Calculated properties

Compound  Space group  System  Functional  Remark  Result
monoclinic HfO2  P21/c  Ba on Hf's site next to interstitial H, charge -1, C1 symmetry, local vibrational mode: the highest of 2, mainly a stretch of O-H  r²SCAN  -  harmonic wavenumber 3547 cm-1; harmonic wavenumber (D in place of the defect's H) 2580 cm-1; harmonic wavenumber (¹⁸O in place of ¹⁶O at an O 0.97 Å from the defect's H) 3536 cm-1
Lu- and Ta-codoped o-HfO2 (Pca2₁), Lu at 3.12% and Ta at 3.12% of the cation sublattice  -  zero stress, single Hf30LuTaO64 SQS, single domain, axis 1 ∥ long axis, axis 3 ∥ P (fluorite reference)  HSE06  not checked against measurements  piezoelectric constant e33 -1.30 C/m²; piezoelectric constant e31 -1.96 C/m²; piezoelectric constant e32 -1.42 C/m²; piezoelectric constant e15 -0.32 C/m²; piezoelectric constant e24 0.55 C/m²
one Sc atom on suspended single-layer 1H-NbS2 with two vertically aligned S vacancies, one per face  -  -  RPBE on rev-vdW-DF2 geometries  the same calculation in r2SCAN+rVV10 missed its lab check  energy relative to the free atom (at the transition state for passing through) -3.63 eV; energy relative to an adatom on the pristine sheet (at the transition state for passing through) 2.52 eV
[Zr(C6H6O7)(H2O)5]2+ (solvent: water)  -  square antiprismatic, singlet, ligand bound by 1 alcohol O and 2 carboxyl O, protonated at carboxyl O ×2; ligand, in any protonation state: citrate  ωB97M-V/SMD//B3LYP-D4 with no outer waters  -  intrinsic atomic orbital charge on Zr 1.80 e; intrinsic atomic orbital charge on the citrate ligand -0.82 e; mean intrinsic atomic orbital charge per water ligand 0.20 e; intrinsic atomic orbital charge on the most positive H 0.446 e
CH3NH dissociation into CH3 and NH on the Ni-terminated (100) surface of δ-Ni2Si (lattice axes b < a < c)  -  -  harmonic transition-state theory on r2SCAN+rVV10//rev-vdW-DF2  the same calculation in rev-vdW-DF2 missed its lab check on barriers  log10 of the forward rate constant in s⁻¹ (200 °C) -3.7; log10 of the forward rate constant in s⁻¹ (300 °C) -0.7; log10 of the forward rate constant in s⁻¹ (400 °C) 1.5; log10 of the backward rate constant in s⁻¹ (300 °C, per site at unit coverages) 0.4
interstitial H in amorphous In-Ga oxide (In:Ga = 1:5)  -  180-atom sample no. 5, Fermi level at the conduction band minimum, against ½H2  r²SCAN  a learned potential made the glass; the activation energy is too high, to judge by measurements  lowest formation energy plus long-range migration barrier (charge +1) 0.65 eV
H-transfer step from adsorbed CH3N to the Cu(111) surface, CH3N* → CH2N* + H*  -  -  rev-vdW-DF2  -  C-H distance in the transition state (breaking bond) 1.56 Å; magnitude of the transition state's imaginary frequency (rigid slab) 1048 cm-1; net Bader charge on the adsorbate in the transition state -0.71 e; zero-point correction to the forward barrier -0.17 eV
gas-phase EI fragmentation pathway SnH2Br + e⁻ → SnHBr + H⁺ + 2e⁻  -  -  B2GP-PLYP-D3(BJ)//ωB97X-D3(BJ)  not checked against measurements  thermochemical threshold energy at 0 K 15.05 eV